Simulation summary

(CH3)2NNH2 adsorbed on Ir(111) precovered with 2.5 Me-amd per nm² (1.61 nm² cell, Me-amd: N,N'-dimethylacetamidinate) was studied in rev-vdW-DF2, where its minimum bond length from adsorbed-species nitrogen to surface iridium equals 2.11 Å, its d(C–N) in the adsorbate equals 1.46 Å and its adsorbate N–N bond length equals 1.46 Å.